DFT results

V3Ru (space group Immm) was studied in r²SCAN+SOC, where its heat of formation equals -0.34 eV/atom. Within DFT-LDA, trigonal TiPt2S2Se4 (space group P3m1, No. 156) is found to have a heat of formation of -0.70 eV/atom. triclinic Cr8AlIn (space group P-1, No. 2) was studied in SCAN (remark: not the ground state; doubtful: it includes the strain energy of another functional's geometry), where its heat of formation equals 0.10 eV/atom. In2AlP2As (space group Cm) was studied in optB86b-vdW (remark: doubtful: it includes the strain energy of another functional's geometry), where its heat of formation equals -0.32 eV/atom. tetragonal Cd2YSi2 (space group I4/mmm, No. 139) was studied in DFT (PBEsol), where its heat of formation equals -0.24 eV/atom. tetragonal Sc4IrAg3 (space group P4/mmm, No. 123) was studied in PET-OMat-S (machine-learned potential), where its heat of formation equals -0.48 eV/atom. Within rev-vdW-DF2, Rb3AgTe (space group P63/m) (remark: doubtful: it includes the strain energy of another functional's geometry) is found to have a heat of formation of -0.57 eV/atom. orthorhombic VWRhPd (space group Pmmm, No. 47) was studied in DFT (PBEsol), where its heat of formation equals -0.18 eV/atom.